First-principles data

MS-B86bl run on KMgH9C2O10 (P-1), neutral H vacancy (site 1 of 5), 46-atom cell finished: net spin magnetization integrated over the cell = 1 Bohr magnetons, maximum local spin moment = 0.336 Bohr magnetons
r²SCAN0 run on CdAl4P4S (Cm) finished: optical absorption threshold at 10 per micron = 4.810 eV, reflectance at 589 nm = 19.36 %, index of refraction at 589 nm = 2.571, extinction coefficient at 589 nm = 0.000, index of refraction at 193 nm = 3.548, extinction coefficient at 193 nm = 2.856